Within ωB97M-V/SMD//B3LYP-D4, the reaction in which aqueous acid, as H3O⁺, hydrolyzes the Sn–N bond of a SnF3-NHSn(OH)3 cluster mimicking an oxidized tin nitride surface (1 M etchant, +3 explicit H2O, hydrolytic cleavage) (remark: this method missed its lab check; includes the metal's uptake of water; the metal may hold too few waters; forms with a further bridge, which can be much lower, were left out) is found to have a ΔEel(separated reactants → reactant complex) of -266.3 kJ mol⁻¹, an electronic energy of the transition state relative to the separated reactants (Sn-N breaks and H transfer) of -175.4 kJ/mol and an electronic energy of the product complex relative to the isolated reactants of -275.5 kJ mol⁻¹.
Within ωB97M-V/SMD//B3LYP-D4, acidic Ge–O hydrolysis (cluster: Ge(SiH3)3-OH, model for: SiGe, etchant: aq. H3O⁺) (3 additional explicit H₂O, etchant at 1 mol L⁻¹, associative reaction path) (remark: this method missed its lab check) is found to have a ΔEel(separated reactants → reactant complex) of -44.5 kJ mol⁻¹, an E_elec rel. to isolated reactants (TS1, Ge-O formation/H transfer) of -22.6 kJ mol⁻¹, a relative electronic energy of transition state 2 (Ge-O scission and H transfer, separated reactants as zero) of -27.4 kJ mol⁻¹ and an electronic energy of the product complex relative to the isolated reactants of -45.8 kJ mol⁻¹.
the aqueous cleavage of the Ge-O bond of Ge(OH)3-OGe(OH)3 (a cluster model of GeO2) by H3PO4 (1 further explicit water, etchant at 1 mol/L, associative path) was studied in ωB97M-V/SMD//B3LYP-D4 (remark: this method missed its lab check), where its ΔEel(separated reactants → reactant complex) equals -79.9 kJ mol⁻¹, its E_elec rel. to isolated reactants (TS1, Ge-O formation/H transfer) equals -52.9 kJ mol⁻¹, its ΔE_elec of the first intermediate (adduct) vs. separated reactants equals -59.3 kJ mol⁻¹, its electronic energy of the second transition state (hydrogen transfer) with respect to the isolated reactants equals -55.1 kJ mol⁻¹, its electronic energy of the second intermediate (adduct) relative to the isolated reactants equals -68.5 kJ mol⁻¹ and its E(TS3) − E(separated reactants) for the step with 2 H transfers equals -30.9 kJ mol⁻¹.
Within ωB97M-V/SMD//B3LYP-D4, the reaction SiH2(SiH3)-SiH3 + HF (Si-Si cleavage, aqueous, Si cluster model) (explicit solvation by 4 extra waters, 1 molar etchant, direct channel, not via an adduct) (remark: this method missed its lab check) is found to have a ΔEel(separated reactants → reactant complex) of -21.5 kJ mol⁻¹, an electronic energy of the transition state relative to the separated reactants (Si-F forms, Si-Si breaks and 3 H transfers) of 61.3 kJ/mol and an electronic energy of the product complex relative to the isolated reactants of -100.1 kJ mol⁻¹.
the aqueous cleavage of the Si-N bond of Si(OPO(OH)2)(OH)2-NHSiH3 (a cluster model of nitride in phosphoric acid) by H2PO4⁻ (3 additional explicit H₂O, etchant at 1 mol L⁻¹, associative reaction path) was studied in ωB97M-V/SMD//B3LYP-D4 (remark: this method missed its lab check), where its ΔEel(separated reactants → reactant complex) equals -98.4 kJ mol⁻¹, its ΔE_elec of TS1 (Si-O formation) vs. separated reactants equals -75.1 kJ mol⁻¹, its adduct-intermediate electronic energy measured from the reactants at infinite separation equals -113.7 kJ mol⁻¹, its ΔE(TS2, Si–N cleavage) relative to separated reactants equals -94.1 kJ mol⁻¹ and its electronic energy of the product complex relative to the isolated reactants equals -141.6 kJ mol⁻¹.
wet HF etch of the B-O bond of [B(OH)3-OSiH3]⁻ (borosilicate-glass cluster) (3 additional explicit water molecules, 1 M etchant, dissociative pathway) was studied in ωB97M-V/SMD//B3LYP-D4 (remark: this method missed its lab check), where its ΔEel(separated reactants → reactant complex) equals -56.6 kJ mol⁻¹, its electronic energy of the first transition state relative to the separated reactants (B-O breaks) equals -37.6 kJ/mol, its electronic energy of the intermediate relative to the separated reactants (with the bond broken and nothing in its place) equals -79.0 kJ/mol, its electronic energy of transition state 2, where the boron–fluorine bond forms, relative to infinitely separated reactants equals -45.4 kJ mol⁻¹ and its electronic energy of the product complex relative to the isolated reactants equals -69.0 kJ mol⁻¹.
Within ωB97M-V/SMD//B3LYP-D4, the Si-Si bond of SiH-Si at a corner of an H-terminated ten-atom silicon cluster (a (111) surface model), oxidized by the ClO⁻ anion in water (reactants plus 3 explicit H2O, etchant conc. 1 M, multistep oxidative route) (remark: this method missed its lab check) is found to have a ΔEel(separated reactants → reactant complex) of -28.6 kJ mol⁻¹, a ΔE_elec of TS1 (Si-O formation) vs. separated reactants of -24.1 kJ mol⁻¹, an electronic energy of the intact-bond intermediate relative to the reactant asymptote of -28.5 kJ mol⁻¹, an electronic energy of the second transition state relative to the separated reactants (Si-O forms, Si-Si breaks and O-Cl breaks) of -3.5 kJ/mol and an electronic energy of the product complex relative to the isolated reactants of -486.3 kJ mol⁻¹.
Within ωB97M-V/SMD//B3LYP-D4, Sn-O bond breaking by HF2⁻(aq) in SnO2 modeled as a SnF3-OSn(OH)3 cluster (with 3 extra explicit water molecules and 1 M etchant, route where the new group first attaches to the metal) (remark: this method missed its lab check; includes the metal's uptake of water; the metal may hold too few waters; forms with a further bridge, which can be much lower, were left out) is found to have a ΔEel(separated reactants → reactant complex) of -249.5 kJ mol⁻¹, an E_elec rel. to isolated reactants (TS1, Sn-F formation/H transfer) of -196.5 kJ mol⁻¹, an electronic energy ΔE of intermediate 1 (bond unbroken, new ligand other than H₂O on the metal centre) with respect to the free reactants of -290.5 kJ mol⁻¹, an electronic energy of the second transition state relative to the separated reactants (Sn-F forms, Sn-O breaks and H transfer) of -229.2 kJ/mol, an electronic energy, with respect to the isolated reactants, of the second intermediate with the bond unbroken and a new group other than H2O bound to the metal centre of -318.1 kJ mol⁻¹ and an electronic energy of the third transition state (Sn–O bond breaking) with respect to the separated reactants of -233.8 kJ mol⁻¹.